## Zn2In3 (space group P4/mbm), (100) surface, 14.4 Å film
GGA-PBEsol results
work function: 4.10 eV

## ZrAuGa(110) surface (space group Pnma), 6.9 Å slab
SOGGA results
work function: 4.08 eV

## PtNi3(11-20) surface (space group R-3m), 3.9 Å slab
BEEF-vdW results
work function: 4.98 eV

## HfPo(11-20) surface (space group P6_3/mmc), 9.3 Å slab
HSE results
work function: 3.61 eV

## Zr4SiC2P(11-20) surface (space group P-6m2), 8.4 Å slab
HSE results
work function: 3.00 eV

## GeSbTe3, selenium substituting for antimony in a sheet, 1 of 8 replaced
v2-sregTM results
work function: 4.97 eV

## RuNi2Ga3(110) surface (space group P4/mmm), 8.5 Å slab
GGA-PBEsol results
work function: 4.83 eV

## Ti4TaAl5(110) surface (space group P4/mmm), 5.9 Å slab
GGA-PBEsol results
work function: 4.16 eV

## MgCu2 (space group P63/mmc), (10-10) surface, 12.8 Å film
HISS results
work function: 3.73 eV

## PtPdTe3Se (space group P3m1), sheet, 1 layer
HSE06+D3(BJ) results
remark: doubtful
work function: 5.21 eV

## La5AgZn4 (space group P4/mmm), (110) surface, 10.5 Å film
DFT-LDA results
remark: doubtful: the cells may differ in a second way, such as a distortion that only some of them made, so their differences needn't come from the stated change
work function: 3.15 eV

## Sc2SbS(10-10) surface (space group R-3m), 9.9 Å slab
DFT-LDA results
work function: 4.13 eV

## Sc2In3GaN6 (space group C2/m), (100) surface, 4.8 Å film
EV93 results
remark: doubtful
work function: 3.39 eV

## HfTi2Te6, neutral missing hafnium atom in a sheet, periodic cell with 36 atoms
r2SCAN+D3(BJ) results
work function: 5.43 eV

## EuZn2Sn2(100) surface (space group P4/nmm), 6.8 Å slab
HISS results
work function: 4.32 eV

## Sn3P4 (space group R-3m), (11-20) surface, 10.2 Å film
AM05 results
work function: 4.37 eV

## Ru2Pt3(10-11) surface (space group R-3m), 7.0 Å slab
GGA-PBEsol results
work function: 5.32 eV

## Hf3Pt2PdZnIn2(010) surface (space group Amm2), 6.4 Å slab
GGA-PBEsol results
work function: 4.36 eV

## Ruddlesden-Popper Sr3Fe2O6(101) surface, 7.5 Å slab
GGA-PBEsol results
remark: not the ground state
work function: 3.55 eV

## Y3NiZn2Al3(10-10) surface (space group P-62m), 12.0 Å slab
optB86b-vdW results
work function: 3.23 eV

## FeAu4, slab cut parallel to the (101) plane, ~8 Å slab cut parallel to the {551} planes of the cubic parent structure
GGA-PBEsol results
work function: 5.07 eV

## L12 YPd3(111) surface, 4.7 Å slab
DFT-LDA results
work function: 4.37 eV

## Rh5NiIn6(001) surface (space group P2/m), 20.5 Å slab
r²SCAN results
work function: 4.63 eV

## CuSn2, (001) film, about 12 Å thick, with Sb for the outermost Sn
r²SCAN results
remark: doubtful
work function: 4.44 eV